Computed values

monoclinic ordered Ga0.75Al0.25N [Cm], Cm-ordered, unlike-pair fraction 42%
functional: revPBE
remark: doubtful: it includes the strain energy of another functional's geometry
configurational energy relative to the ordered Cm structure containing 33% unlike pairs: -2.163 meV atom⁻¹

monoclinic Zn3HgCdTe5 [Cm], Cm-ordered, unlike-pair fraction 67%
functional: Stillinger-Weber (force field)
configurational energy relative to the ordered Cm structure containing 33% unlike pairs: -0.035 meV atom⁻¹

monoclinic ordered HfSe1.25Te0.75 [Cm], Cm-ordered, unlike-pair fraction 50%
functional: SevenNet-l3i5 (machine-learned potential)
remark: doubtful: it includes the strain energy of another functional's geometry
configurational energy relative to the ordered Cm structure containing 33% unlike pairs: -2.421 meV atom⁻¹

monoclinic ordered SnS1.5Se0.5 [Cm], Cm-ordered, unlike-pair fraction 42%
functional: MACE-MPA-0 (machine-learned potential)
remark: doubtful: it includes the strain energy of another functional's geometry
configurational energy relative to the ordered Cm structure containing 33% unlike pairs: -2.087 meV atom⁻¹